DFT results

With r²SCAN, we obtain for WReCo2P2 (Pmn21) a theoretical density of 12.86 g/cm^3, a cohesive energy per atom of 5.62 eV/atom and a N(EF) of 0.48 per eV per atom.
Calculations on In5As4P (I-4) with r²SCAN yield a theoretical density of 5.39 g/cm^3, a ΔE vs. competing phases of 2 meV/atom and a cohesive energy per atom of 3.07 eV/atom.
Calculations on Cu₆Al₁₉S₃₂ (#8) with r²SCAN (remark: the magnetic order is undecided) yield a maximum local magnetic moment of 0.13 Bohr magnetons, a saturation magnetization of 0.01 T and an abs(P(EF)) of 79 %.
With r²SCAN, we obtain for sillimanite (Al₂SiO₅) an enthalpy of formation of -3.20 eV/atom. Experimentally, it has a formation enthalpy of -619.8 kcal/mol, or -3.36 eV/atom (sillimanite, 298 K).
With r²SCAN, we obtain for ZrRhAl₂ (#63) an average energy of a set of vacancies of 2.22 eV.
Calculations on the (11-20) facet of Ba₂BiNbO₆ (#148) with r²SCAN yield an E_surf of 0.47 J/m².
With HSE06, we obtain for Na₃LaH₂O₂ (#139) a calculated minimum direct band gap of 4.54 eV, a bandgap calculated with spin–orbit coupling (SOC) of 4.39 eV, a theoretical density of 3.44 g/cm^3 and a ΔE vs. competing phases of 75 meV/atom.
Calculations on the (0001) surface of Ti4Au2SiC2 (P63/mmc) with PBEsol yield an E_surf of 0.95 J/m².
With r²SCAN, we obtain for CsRuIr2As3 (C2) a magnetic moment per atom of 0.00 Bohr magnetons per atom.
With r²SCAN, we obtain for the (20-21) facet of Sc₇Ta₈N₁₆ (#164) an E_surf of 2.34 J/m².
Calculations on α-MoO3 (Pnma) with HSE06+D3 yield an enthalpy of formation of -1.78 eV/atom. Measurements on MoO3 (Pnma) find a formation enthalpy of -180.3 kcal/mol (orthorhombic MoO3 type, 298 K).
Calculations on K₂MgBeP₂ (#72) with HSE06 yield a calculated band gap of 2.42 eV.